DFT results

Formula & Symmetry & System & Theory & Remark & Surface energy [J/m²] & experimental value \\
\hline
Hf₂Ga₂Al & Fdd2, no. 43 & (1 0 0) face, 9.3 Å thick & DFT (PBEsol) & - & 1.86 & - \\
GaAl₄N₂P₃ & I4̄m2, no. 119 & (1 0 0) face, 3.6 Å thick & r2SCAN meta-GGA & - & 0.76 & - \\
chromium gallium carbide (Cr₂GaC) & R3̄m, no. 166 & (112̄0) face, 5.7 Å thick & HSE06 hybrid DFT & doubtful: it includes the strain energy of another functional's geometry & 1.71 & - \\
Cs4RhO4 & I4/m & (100) surface, 4.3 Å film & r2SCAN meta-GGA & not the ground state & 0.35 & - \\
CoPdSb₂ & P3̄m1, no. 164 & (101̄0) face, 6.8 Å thick & DFT (PBEsol) & - & 1.07 & - \\
LaCuO₃ & Pbcm, no. 57 & (0 1 0) face, 12.6 Å thick & HSE06 hybrid DFT & - & 0.98 & - \\
Mn₂FeGa & Fm3̄m, no. 225 & (1 1 0) face, 4.1 Å thick & DFT (PBEsol) & - & 2.26 & - \\
Hf₄NiSi & P4/mcc, no. 124 & (1 0 1) face, 4.0 Å thick & PET-OMat-S (machine-learned potential) & - & 1.88 & - \\
Sc₂Rh₄ZnSn & R3̄m, no. 166 & (101̄0) face, 3.8 Å thick & PET-OMat-S (machine-learned potential) & - & 1.63 & - \\
VCoAs & Pnma, no. 62 & (0 0 1) face, 10.3 Å thick & DFT (PBEsol) & - & 2.29 & - \\
Y₂Pt₆Al & C2/m, no. 12 & (0 0 1) face, 18.0 Å thick & DFT (PBEsol) & - & 1.06 & - \\
Sr₃Cu₂In₄ & C2/m, no. 12 & (1 1 0) face, 12.9 Å thick & r2SCAN meta-GGA & doubtful: the cells may differ in a second way, such as a distortion that only some of them made, so their differences needn't come from the stated change & 0.79 & - \\
SrCuSb & P6₃/mmc, no. 194 & (112̄0) face, 4.5 Å thick & PET-OMat-S (machine-learned potential) & - & 0.66 & - \\
Hf₅MoRu₄ & P4/mmm, no. 123 & (1 0 1) face, 9.5 Å thick & r²SCAN+SOC & doubtful: it includes the strain energy of another functional's geometry & 2.92 & - \\
ordered Zr₂.₅Ti₀.₅Zn₂ & P4/mmm, no. 123 & (1 1 0) face, 6.9 Å thick & HSE06 hybrid DFT & doubtful: it includes the strain energy of another functional's geometry & 1.79 & - \\
La₂NBi & P4/nmm, no. 129 & (1 0 0) face, 7.2 Å thick & PET-OMat-S (machine-learned potential) & - & 0.74 & - \\
TiAu2Zn2 & Cmcm & (001) surface, 8.6 Å film & PET-MAD-S 1.6 (machine-learned potential) & - & 1.41 & - \\
Ta₅Mo & P3̄m1, no. 164 & (101̄0) face, 12.0 Å thick & DFT (PBEsol) & - & 3.13 & - \\
α-titanium & P6₃/mmc, no. 194 & (101̄1) face, 6.6 Å thick & r2SCAN meta-GGA & - & 2.13 & Ti (P63/mmc): mean surface energy = 1.7 J/m² \\
CaCo₂As₂ & P4/nmm, no. 129 & (1 0 0) face, 8.1 Å thick & DFT-LDA & doubtful: it includes the strain energy of another functional's geometry & 1.29 & - \\
WMo₁₀ & C2/m, no. 12 & (1 0 0) face, 14.3 Å thick & r2SCAN meta-GGA & - & 3.27 & - \\
PtAu & Cmmm, no. 65 & (1 0 0) face, 6.9 Å thick & DFT-LDA & - & 2.48 & - \\
YbSn₃ & Pm3̄m, no. 221 & (1 1 1) face, 8.0 Å thick & SevenNet-l3i5 (machine-learned potential) & - & 0.36 & - \\
FeIr₂Rh & Pmm2, no. 25 & (1 1 0) face, 8.7 Å thick & r2SCAN meta-GGA & not the ground state; doubtful: it includes the strain energy of another functional's geometry & 2.23 & - \\
CaGeO3 perovskite & Pnma & (001) surface, 10.5 Å film & vdW-DF & doubtful: it includes the strain energy of another functional's geometry & 1.02 & - \\
PdAuIn & R3̄m, no. 166 & (112̄0) face, 4.4 Å thick & MS-B86bl & doubtful: it includes the strain energy of another functional's geometry & 0.72 & - \\
LaRuCo₂ & R3m, no. 160 & (112̄0) face, 6.2 Å thick & DFT (PBEsol) & - & 1.87 & - \\
RhSn₄ & I4₁/acd, no. 142 & (1 1 0) face, 8.9 Å thick & PET-OMAD-S (machine-learned potential) & - & 0.78 & - \\
KCO₂H & Cmcm, no. 63 & (1 0 0) face, 11.7 Å thick & HISS & doubtful: it includes the strain energy of another functional's geometry & 0.27 & - \\
hcp cobalt & P6₃/mmc, no. 194 & (0001) face, 17.9 Å thick & DFT (PBEsol) & - & 2.52 & Co (β (HCP), P63/mmc): mean surface energy = 2.1 J/m² \\
Y₂Al₃Si₂ & C2/m, no. 12 & (0 0 1) face, 6.4 Å thick & r2SCAN meta-GGA & - & 1.22 & - \\
CaCu₂Al₂ & P4/nmm, no. 129 & (1 0 0) face, 6.2 Å thick & AM05 & - & 1.34 & - \\